Simulation summary

[SevenNet-0 (machine-learned potential)] AlGaInSb₃ (space group Pm, no. 6): energy per atom referenced to the I4mm atomic arrangement = -3.083 meV/atom
[r2SCAN] Co₂SrGeP (space group Cm, no. 8) (remark: doubtful: it includes the strain energy of another functional's geometry): energy per atom referenced to the I4mm atomic arrangement = -3.047 meV/atom
[HSE06] NdLa₃Te₄Cl₄ (space group P1̄, no. 2) (remark: doubtful: it includes the strain energy of another functional's geometry): energy per atom referenced to the I4mm atomic arrangement = -0.413 meV/atom
[HSE06] Pt2Ni2AgRu3 (space group Pmm2) (remark: doubtful: it includes the strain energy of another functional's geometry): energy per atom referenced to the I4mm atomic arrangement = -117.4 meV/atom
[HSE06] NiCo₅Ir (space group Cmcm, no. 63) (remark: doubtful: it includes the strain energy of another functional's geometry): energy per atom referenced to the I4mm atomic arrangement = -24.80 meV/atom
[HSE06] SnLaO₂Br (space group Fmm2, no. 42) (remark: doubtful: it includes the strain energy of another functional's geometry): energy per atom referenced to the I4mm atomic arrangement = -1.055 meV/atom